cubic calcium titanate by WC -> CBM effective mass 0.54 m_e
rhombohedral Cr3NiO6 (R3) by CHGNet 0.3.0 (machine-learned potential) (remark: not the ground state) -> lowest zone-center optical phonon frequency (negative if imaginary) 143.3 1/cm
tetragonal Ga2S2Te (I41md), (001) biaxial strain, ε = +1.2% by r²SCAN+D3(BJ) -> average volume per atom 26 A^3/atom
orthorhombic HfSnO4 (Cmmm), (100) biaxial strain, ε = +1.6% by PET-OMat-S (machine-learned potential) -> average volume per atom 13 A^3/atom